Computed values

MgAg₂SbS₄ (I4̄2m, No. 121), in the MgCu₂SbS₄ lattice | r2SCAN+SOC | theoretical energy band gap 0.00 eV
intermetallic MoPd (Pmma, No. 51) | rVV10 | theoretical energy band gap 0.00 eV